Calculated properties

| Formula | Symmetry | System | Functional | Remark | Substitutional energy [eV] |
|---|---|---|---|---|---|
| NiPPt₅ | P4/mmm | Cu_Ni defect, site fraction 1/4 | r²SCAN | doubtful | -1.11 |
| Bi₂Ge₃O₉ | P6₃/m | Ni_Ge defect, site fraction 1/6 | r2SCAN+rVV10 | - | 4.65 |
| F₆InPt | C2/m | Zn_In defect, site fraction 1/4 | MACE-MPA-0 (machine-learned potential) | doubtful: it includes the strain energy of another functional's geometry | 0.81 |
| Mg2SnGeN4 | Pmn21 | Si substituting for Sn, 1 in 4 | WC | doubtful: it includes the strain energy of another functional's geometry | -2.73 |
| sulfur trioxide | P2₁/c | Se_S defect, site fraction 1/8 | HSE06+D3(BJ) | doubtful: it includes the strain energy of another functional's geometry | 3.54 |
| hexagonal gadolinium indate | - | Ga_In defect, site fraction 1/6 | GGA-PBEsol | - | -0.73 |
| Pd₂PtZn₃Zr₃ | P31m | In_Pd defect, site fraction 1/6 | LDA | doubtful: it includes the strain energy of another functional's geometry | 1.21 |
| Sr3Ag8In3 | C2/m | Sn substituting for In (next to 6 Ag and 2 In), 1 in 6 | PET-OMat-S (machine-learned potential) | - | -0.03 |
| As₄CuLa₂Ni₃ | P4̄m2 | Li_Cu defect, site fraction 1/4 | GGA-PBEsol | - | -0.68 |
| Co₃NiSi₈ | P4/mmm | Fe_Co defect (site 1 of 2), site fraction 1/12 | SevenNet-l3i5 (machine-learned potential) | - | 0.04 |
| In2Ga6As5Sb3 | P3m1 | Sn substituting for Sb (next to 1 Ga and 3 In), 1 in 9 | r²SCAN | - | 0.54 |
| LaIr2SnGe | Cmme | Pt substituting for Ir (5-fold site), 1 in 12 | HSE | - | -0.86 |